When Ge1 O6 Ti2 (P4₂/mnm, No. 136) is calculated with HSE06 hybrid DFT, the V/N is 10.0 Å3/atom. We ran r2SCAN meta-GGA on Bi2(SO4)3 (R-3) and found that its V/N is 16.9 Å3/atom. When Bi1 Cs1 Pd1 (P2₁/m, No. 11) is calculated with rev-vdW-DF2, the V/N is 35.4 Å3/atom. When BaHfN2 (Pna21) is calculated with r2SCAN meta-GGA, the V/N is 19.8 Å3/atom. We ran r2SCAN+rVV10 on As1 Cs4 F3 (Cmcm, No. 63) and found that its V/N is 29.2 Å3/atom. We ran r2SCAN meta-GGA on Mo3 N3 Zr1 (P4mm, No. 99) and found that its V/N is 11.6 Å3/atom. We ran r2SCAN meta-GGA on B1 N1 Pd1 Sr1 (P4/nmm, No. 129) and found that its V/N is 14.8 Å3/atom. When CoGa7Sb8 (F-43m) is calculated with r2SCAN+rVV10, the V/N is 27.9 Å3/atom. We ran r2SCAN meta-GGA on Mg1 Pd1 S1 (F4̄3m, No. 216) and found that its V/N is 17.5 Å3/atom. When In2 Mg2 N3 (P3̄m1, No. 164) is calculated with r2SCAN meta-GGA, the V/N is 13.7 Å3/atom. When Ir1 K1 O2 (P6₃/mmc, No. 194) is calculated with r2SCAN meta-GGA, the V/N is 12.9 Å3/atom. We ran r2SCAN+rVV10 on K1 Te3 V3 (P1̄, No. 2) and found that its V/N is 25.9 Å3/atom.